Computed values

When electrons in the conduction band of Mg3Zr2TiN6 [C2/m] is calculated with HSE06 + SOC, the thermoelectric power (TEP) at 600 K with doping of 1e+18 per cubic centimetre is -594 μV/K, the thermoelectric power (TEP) at 600 K with doping of 1e+19 per cubic centimetre is -397 μV/K, the thermoelectric power (TEP) at 600 K with doping of 1e+20 per cubic centimetre is -209 μV/K and the thermoelectric power (TEP) at 600 K with doping of 1e+21 per cubic centimetre is -69 μV/K.
We ran r²SCAN + SOC on electrons in the conduction band of Mg2Cd2TeSe3 [C2] and found that its thermoelectric power (TEP) at 600 K with doping of 1e+18 per cubic centimetre is -363 μV/K, its thermoelectric power (TEP) at 600 K with doping of 1e+19 per cubic centimetre is -178 μV/K and its thermoelectric power (TEP) at 600 K with doping of 1e+20 per cubic centimetre is -56 μV/K.